DFT results

When amorphous Hf2Si2O5N2 (a-Hf2Si2O5N2) is calculated with r2SCAN+rVV10 (remark: a learned potential made the glass), the mass density (ρm) is 6.31 g/cm^3.
When the noncentrosymmetric orthorhombic Pca2₁ polymorph of HfO2 ((001) film at -3% biaxial strain) is calculated with r2SCAN+rVV10, the volumetric mass density is 10.997 g/cm^3 and the effective frequency of the polar phonons is 339 cm-1.
We ran rev-vdW-DF2 on solid Al2(C4H11N2)2(Me)4 (C4H11N2 has SMILES CC(C)(C)N[NH-]) (molecular crystal, space group Pca21, 4 formula units per primitive cell, hypothetical packing copied from the Ga analogue, an ordered model of a disordered crystal) and found that its mass per unit volume is 1.081 g/cm^3, its shortest unit-cell edge is 6.337 Å, its intermediate lattice parameter is 11.636 Å and its length of the longest crystallographic axis is 24.036 Å.
We ran r2SCAN+rVV10 on tetragonal (P42/nmc) Hf0.5Zr0.5O2 with uncompensated vacancies on 1.56% of the O sites (clamped to the polar phase's (001) plane at 0% biaxial strain, in its own lowest orientation, one quasi-random Hf16Zr16O63 cell) and found that its volumetric mass density is 8.257 g/cm^3 and its effective frequency of the polar phonons is 166 cm-1.
When disorder due to antisite defects in cubic intermetallic Al3Sc in Pm-3m (long-range order parameter 0.00, where 1 is ordered and 0 random) is calculated with DFT-PBEsol (remark: the lattice partly rebuilt itself on relaxing; a cell changed shape, which a film might not allow), the crystallographic density Dx is 2.92 g/cm^3 and the volume change relative to the perfect crystal with the same number of lattice sites (uncertainty at least 0.5 percentage points) is 5.8 %.
When wurtzite GaN with Be on 12.5% of the cation sites and Hf on 12.5% of the cation sites (stress-free, one quasi-random Ga36Be6Hf6N48 cell) is calculated with r2SCAN+rVV10, the volumetric mass density is 6.605 g/cm^3, the effective polar phonon frequency perpendicular to c is 538 cm-1 and the effective polar-mode frequency along the c-axis is 460 cm-1.
We ran DFT-PBEsol on random substitution of tantalum by silicon in hexagonal TaN (tantalum nitride) in P-6m2 (5.9 per 100 lattice sites, or 12% of the Ta sites) and found that its crystallographic density Dx is 13.9 g/cm^3 and its volume change relative to the perfect crystal with the same number of lattice sites (uncertainty at least 0.5 percentage points) is -0.3 %.